Simulation summary

| formula | symmetry | theory | remark | result | measured |
|---|---|---|---|---|---|
| TiPtSi | P63mc | DFT (PBEsol) | - | bulk elastic modulus 177 GPa | - |
| Sc3Zr | Pmm2 | DFT (PBEsol) | - | lowest Γ-point phonon frequency excluding acoustic modes (imaginary reported as negative) 102.7 cm-1; electron-phonon interaction constant lambda 0.562; conduction-electron mean free path at 300 K 1.863 nm | - |
| TiAl3 | Pmmm | HISS | - | theoretical Eg 0.0 eV | TiAl3 (phase not stated): band gap = 0 eV (metallic, no gap) |
| BaLa3Zn2 | P4mm | HISS | doubtful | density of states within about 0.2 eV of the Fermi energy 0.616 states/eV per atom | - |